First-principles data

When the reaction NH* → H* + N* on Al/Co-terminated CoAl(110) precovered with 14.3 Al per nm² (0.91 nm² cell) is calculated with harmonic transition-state theory on r2SCAN+rVV10//rev-vdW-DF2 (remark: the same calculation in rev-vdW-DF2 missed its lab check on clean surfaces' barriers; the surface itself rearranges; the slab's lower magnetic state isn't used), the log10 kb (s⁻¹ per site, unit coverages) at 300 °C is -2.3. We ran r2SCAN on an O atom (bonded to 1 In and 2 Ga; 3.55 Å from the defect) at interstitial H (charge -1; as a hydroxyl; nearest metals Ga at 2.4 Å, In at 2.5 Å, In at 2.6 Å, In at 2.6 Å and In at 2.9 Å) in amorphous In-Ga oxide (In:Ga = 2:1) (remark: not checked against measurements; a learned potential made the glass; it may ionize in a larger cell; metals trap two of the electrons, and in HSE06 such forms are almost never as stable as charge +1; without the cell's charged background, about 0.2 eV higher per unit of positive charge; with the core hole its sign may differ) and found that its O 1s binding energy shift in the initial-state approximation, relative to the O mean in the pristine film is 0.03 eV and its ΔEB(O 1s, initial state) with respect to the same site in the defect-free cell is 0.20 eV. When a surface Hf atom (bonded to 4 O and 2 F, and to O of the adsorbate; 1.0 Å below the adsorbate-free surface's top heavy atom) beside intact adsorbed EtOH on fluorinated monoclinic HfO2(001), with 7.6 bridging F per nm² (coverage 0.95 per nm²) is calculated with HSE06 ΔSCF on r2SCAN+rVV10 geometries (remark: its lab check passed, but had no case like this; one of several forms of this termination; the surface is metastable, as it has a lower form; less sure for a transition metal in a compound), the Hf 4f7/2 binding energy shift relative to the substrate peak is 0.14 eV. When B on Te's site in rhombohedral Bi2Te3 in R-3m (on the 6c site with 3 Bi + 2 Te neighbours at a mean 3.36 Å, in the growth that favours it most, with chemical potentials relative to the elements of 0 eV for B and -0.45 eV for Te) is calculated with r2SCAN+rVV10 with HSE06 band edges (remark: an unsure finite-size correction; not checked against measurements), the ΔEf(q = +5) with the Fermi energy at the VBM is 1.81 eV. When an O atom (bonded to 3 Ga; 3.07 Å from the defect) at an O vacancy (charge +2; the missing O was bonded to 3 Ga; nearest metals Ga at 1.9 Å, Ga at 1.9 Å, Ga at 2.0 Å, Ga at 3.5 Å and Ga at 3.6 Å) in amorphous In-Ga oxide (In:Ga = 1:5) is calculated with LAK on r2SCAN geometries (remark: such values missed their lab check; a learned potential made the glass), the C_Q(¹⁷O) is 5.80 MHz. We ran rev-vdW-DF2 on the decomposition of AlCl3* to AlCl2* + Cl* over Al/Rh-terminated RhAl(110) in the presence of preadsorbed atomic fluorine (11.9 atoms/nm²) (surface cell area 1.01 nm²) (remark: this method missed its lab check on clean surfaces' barriers; the surface itself rearranges; the layer rearranges into a lower form than its reference; an adsorbed state may be short-lived; it may split as it lands; counts from the reactant's rearranged layer; may include a further rebuilding of the surface) and found that its activation barrier relative to the adsorbed reactant is 0.04 eV. When the ligand transfer F* + B(CH3)3 → CH3* + BF(CH3)2, which hands CH3 to a top Al atom (originally bonded to 2 O and 2 F) on fluorinated α-Al2O3 (0001) surface with an F coverage of 10.2 nm⁻² (1.37 nm² surface cell) is calculated with rev-vdW-DF2//r2SCAN+rVV10 (remark: r2SCAN+rVV10 missed its lab check on barriers; a more strongly bound state lies off this path; the starting site has a lower form), the effective barrier including desorption, defined as the largest rise from any state to a later state is 0.37 eV. When Sb at the Mo(110)/TiN(111) coincidence interface with Ti-terminated TiN (one solute atom per 0.98 nm², with TiN strained 0.2% and -2.7% to fit a 14:13 surface-cell match at 0.8° rotation) is calculated with r2SCAN (remark: this method missed its lab check; an idealized interface, with no sites tried inside the TiN), the Rice-Wang change in work of separation per solute atom, solute on the Mo fracture surface (negative if embrittling) is -1.83 eV and the change in work of separation per unit area (solute on the Mo fracture surface) is -0.30 J/m^2. We ran RPBE on rescaled r2SCAN geometries on a substrate-free layer, 2.96 nm thick, parallel to the (101) plane of Al3Hf intermetallic in I4/mmm (D0_22, 33-layer slab, both surfaces Al-terminated, cleavage plane 0.90 Å above the next Al plane) (remark: this method missed its lab check on elements' work functions; partly reconstructed from the ideal cut) and found that its WF is 4.06 eV. When a single Zr adatom on Ta(100) is calculated with r2SCAN+rVV10 (remark: functionals disagree on its spin), the nearest-neighbour distance to Ta at the saddle point for the most facile hop is 2.63 Å, the saddle-point height over the outermost atom of the clean surface, lowest-energy hopping path is 1.48 Å, the Bader charge at the saddle point of the lowest-barrier hop is 0.43 e and the magnitude of the adatom's Hirshfeld spin moment at the transition state of the lowest-barrier hop is 0.00 μB. When the recoil ejection of SiCl3 from the surface of initially bare Si(100), with buckled dimers (p(2×2)), then modified (added Cl: 13.5 per nm²) (kick along the outward normal to the group SiCl3 as a whole, which has 1 Si-Si bond to the surface and whose Si lies 1.88 Å below the highest atom, 1.18 nm² cell at 0 K, one trajectory after a recoil of 3.445 eV, the departing fragment being the kicked atoms with any ligands that hung on them, less any that have broken away) is calculated with r2SCAN molecular dynamics (remark: may be off, as the trajectory didn't conserve energy well), the KE_⊥ of the departing fragment at 532.43 fs is 0.08 eV, the KE_⊥ of the departing fragment at 774.89 fs is 0.07 eV and the KE_⊥ of the departing fragment at 890.15 fs is 0.12 eV. We ran r2SCAN on Nb_Zn-doped MgZnO2 (Pmc2_1, 3.12% of Zn sites, 6.6×10^20 cm^-3) (ordered alloy supercell, periodic charge-neutral doping, pristine r2SCAN lattice constants) (remark: not checked against measurements) and found that its mean stress-free linear lattice strain is 0.207 %, its relative change in the a lattice constant if the cell were allowed to relax is 0.380 %, its fractional change in lattice parameter b upon cell relaxation is 0.465 %, its Δc/c upon cell relaxation is -0.224 %, its linear lattice strain per unit dopant concentration is 3.13 Å³ and its calculated energy gap change attributable purely to doping-induced lattice strain is -0.012 eV. We ran TASK on r2SCAN geometries on rhenium-doped R3m InGaZnO4 with a dopant concentration of 1.4×10²¹ cm⁻³ (11.1% of the indium sites) (layered Ga/Zn ordering, periodically repeated neutral impurities, r2SCAN lattice of the pure host crystal, spin-orbit coupling not included) (remark: not checked against measurements) and found that its calculated ⟨E⟩ − Ev of the majority-spin impurity band in the bandgap is 0.77 eV, its calculated onset of the in-gap majority-spin impurity band (VBM set to zero) is 0.60 eV, its calculated in-gap IB maximum, E_max − Ev (majority spin) is 0.87 eV, its in-gap impurity band filling (majority spin) is 100 %, its Re-projected weight of the in-gap impurity band (majority spin) is 65 % and its total projected weight on Re's neighbors of the in-gap impurity states in the majority spin channel is 19 %. We ran B3LYP-D4/C-PCM on the transition state in the aqueous cleavage of the Al-Sb bond of AlCl2(H2O)-SbH2 (a cluster model of AlSb) by acid hydrolysis with H3O⁺ (3 further explicit waters, etchant at 1 mol/L, hydrolysis; at this point: Al-Sb breaks and H transfer) and found that its Al–Sb(leaving group) distance is 2.778 Å and its magnitude of the unstable-mode frequency is 1146 cm⁻¹. We ran r2SCAN on an O atom (bonded to 4 In; 3.12 Å from the defect) at an O vacancy holding one H (charge +1; as H on metal; the missing O was bonded to 3 In and 1 Ga; nearest metals In at 2.1 Å, Ga at 2.2 Å, In at 2.2 Å, In at 2.5 Å and In at 3.4 Å) in a-InGaO (In:Ga = 3:1) (remark: such values missed their lab check; a learned potential made the glass) and found that its C_Q(¹⁷O) is 2.56 MHz and its EFG asymmetry parameter η is 0.89. When Si2H6 on the (10-15) face of ruthenium precovered by N,N′-dimethylacetamidinate at 2.4 per nm² (1.69 nm² cell, Me-amd: N,N'-dimethylacetamidinate) is calculated with rev-vdW-DF2 (remark: an adsorbate has partly split; an adsorbed state may be short-lived; it may split as it lands), the minimum adsorbate–surface Si–Ru distance is 2.32 Å, the minimum adsorbate–surface H–Ru distance is 1.69 Å, the longest intra-adsorbate Si-H bond length is 1.87 Å and the Si-Si bond length of the adsorbed species is 2.87 Å. When the point defect Tc_{Al} in AlN (aluminum nitride) (charge -2, spin 2, about Cs symmetry, nucleus: N with 3 Al at 1.81 to 1.82 Å and 1 Tc at 2.28 Å, 2.28 Å from the atom with the most spin, mean of 2 alike) is calculated with r2SCAN on HSE06 geometries, the e²Qq/h (¹⁴N) is -0.52 MHz and the local spin population from Voronoi analysis is 0.115 electrons. We ran DD-r2SCAN on the (V_{In}–F_{i}) defect complex in bixbyite indium oxide in Ia-3 (In site in a shell of 6 O, mean radius 2.19 Å, charge states 0 and -1 with net moments of 2 μB and 1 μB respectively) (remark: the same atoms are lower as another defect; one charge is never the lowest (negative U); such values missed their lab check) and found that its vertical photoionisation energy for electron release from charge state -1 is 2.51 eV. We ran rev-vdW-DF2 on the reaction Rh(EtCp)(chd)* → Rh(chd)* + (EtCp)* on Rh(211) precovered with 7.9 NH per nm² (1.78 nm² cell, chd: 1,3-cyclohexadiene) (remark: this method missed its lab check on clean surfaces' barriers; only an estimate, as no saddle converged) and found that its activation barrier relative to the adsorbed reactant is 1.54 eV and its transition-state energy relative to the gas-phase reactant is 0.51 eV. We ran r2SCAN on anion-site As-doped (4.17%) layered hexagonal Al0.67Sc0.33N, constrained flat (σ = 0, single SQS configuration, Al32Sc16N46As2) (remark: not checked against measurements) and found that its energy difference from the wurtzite phase, E − E_wurtzite is 159.2 meV per formula unit. We ran harmonic transition-state theory on rev-vdW-DF2 on the SiHCl2–H bond-breaking step SiH2Cl2* → SiHCl2* + H* on Si-terminated NiSi2(111) with 1.7 PF3 nm⁻² preadsorbed (surface cell area 1.15 nm²) (remark: this method missed its lab check on clean surfaces' barriers) and found that its log10(reaction probability per collision from the gas) at 300 °C, site blocking by the layer ignored is -3.9. When one H2O molecule on suspended graphene containing a single-ring six-atom hole is calculated with HSE06-D3(BJ) on r2SCAN+rVV10 geometries (remark: r2SCAN+rVV10 missed its lab check on the few such cases measured; the molecule can also react with the sheet), the Ead at the equilibrium physisorption distance (negative means bound) is -0.211 eV. We ran r2SCAN on a Ga atom (bonded to 4 O; 3.53 Å from the defect) at an O vacancy with one H 2.4 Å away (charge -1; as H on metal; the missing O was bonded to 1 Ga and 2 Zn; the metals nearest to the vacant site are Zn at 1.5 Å, Ga at 1.6 Å, Zn at 1.6 Å, Zn at 3.5 Å and Ga at 3.6 Å) in InGaZnO4 (amorphous, low density, 5.24 g/cm³) (remark: such values missed their lab check; a learned potential made the glass; metals trap two of the electrons, and in HSE06 such forms are almost never as stable as charge +1) and found that its C_Q(⁷¹Ga) is 15.0 MHz and its EFG asymmetry parameter η is 0.57. We ran r2SCAN on the point defect Sn_{Hf} in HfC (hafnium carbide) in Fm-3m (rich limits from the elemental reference phases or the onset of spontaneous vacancy formation, neglecting secondary compound phases) (remark: not checked against measurements) and found that its solution energy of Sn under Hf-rich conditions, relative to bulk Sn is 5.23 eV and its solution energy of Sn under C-rich conditions, relative to bulk Sn is 3.78 eV. When a surface Ga atom (bonded to 5 O, and to O of the adsorbate; 1.8 Å below the adsorbate-free surface's top heavy atom) beside the adsorbed product of the step O-GaEt2* + H2O → O-GaEt(OH)* + C2H6 (earlier: GaEt3 binds at O-H and loses Et as C2H6) on (010)-oriented β-Ga2O3 with a hydroxylated surface (terminal OH: 5.8 × 10¹⁴ cm⁻², bridging OH: 5.8 × 10¹⁴ cm⁻²) (at a coverage of 0.73/nm²) is calculated with PBEsol ΔSCF on r2SCAN+rVV10 geometries (remark: its lab check passed, but had no case like this; its calibration, in a metal, may not carry over; the product may have lower forms), the BE(Ga 2p3/2) relative to E_vac of the surface prior to adsorption (single-line experimental calibration) is 1122.05 eV. We ran rev-vdW-DF2//r2SCAN+rVV10 on the reaction Ti(NMe2)4 → Ti(NMe2)3* + NMe2* (dissociative adsorption) on unpassivated Re(0001) surface (1.05 nm² surface cell) (remark: not checked against measurements) and found that its ΔE_ads before reaction (negative if bound) is -3.01 eV, its reaction energy from separated reactants to product is -2.47 eV and its best-site reaction energy, separated reactants to product (best of the sites found) is -3.15 eV. We ran B3LYP-D4/C-PCM with no outer waters on [Ti(NH3)(OH)(H2O)4]2+ in water (doublet state, octahedral geometry) and found that its r(O–H) for the most positive H is 0.972 Å, its ZPE is 387.1 kJ mol⁻¹ and its number of atoms directly bonded to the titanium atom is 6. We ran r2SCAN on HSE06 geometries on the (F_{O}–Y_{Zr}) defect complex in monoclinic zirconia (charge -1, spin 1/2, on the O site with 3 Zr at a mean 2.09 Å, about C1 symmetry, nucleus: Zr with 6 O at 2.09 to 2.30 Å and 1 F at 2.18 Å, with the most spin) and found that its local spin population from Voronoi analysis is 0.296 electrons. When the point defect Ni_{La} in hexagonal lanthanum oxide (spin-polarized, total moment 5 μB at charge state +2 and 4 μB at charge state +1) is calculated with DD-r2SCAN (remark: the same atoms are lower as another defect; the spin is unsure; such values missed their lab check), the vertical emission energy for radiative electron capture at charge state +2 is 3.56 eV and the vertical photoionisation energy for electron release from charge state +1 is 5.95 eV. When the point defect Tc_{Si} in beta-silicon nitride in P63/m (charge +1, spin 1, about Cs symmetry, nucleus: Si with 4 N at 1.72 to 1.75 Å, 3.09 Å from the atom with the most spin, mean of 2 alike) is calculated with PBEsol on HSE06 geometries (remark: the isotropic part lacks core polarization), the ²⁹Si isotropic hf coupling (Axx + Ayy + Azz)/3 is -10.7 MHz and the axial spin-dipolar term b of the ²⁹Si A-tensor (A∥ = a_iso + 2b) is -0.88 MHz. We ran r2SCAN on an O atom (bonded to 3 In and 1 Ga; 2.82 Å from the defect) at interstitial H (charge -1; as a hydroxyl; nearest metals In at 2.6 Å, In at 2.6 Å, Zn at 2.8 Å, In at 2.9 Å and Zn at 3.1 Å) in amorphous In-Ga-Zn-O (In:Ga:Zn = 2:1:2) (remark: not checked against measurements; a learned potential made the glass; it may ionize in a larger cell; metals trap two of the electrons, and in HSE06 such forms are almost never as stable as charge +1; without the cell's charged background, about 0.2 eV higher per unit of positive charge; with the core hole its sign may differ) and found that its O 1s binding energy shift in the initial-state approximation, relative to the O mean in the pristine film is -0.39 eV and its ΔEB(O 1s, initial state) with respect to the same site in the defect-free cell is -0.44 eV. We ran LDA on HfO2:(La,Nb) in the polar Pca2₁ phase, on 6.25% and 6.25% of cation sites respectively (lattice-matched to the polar phase's (001) plane under -2% biaxial strain, own minimum-energy orientation, cation disorder from a single Hf28La2Nb2O64 SQS) (remark: not checked against measurements) and found that its relative energy (polar Pca2_1 film = 0) is -23.5 meV per formula unit.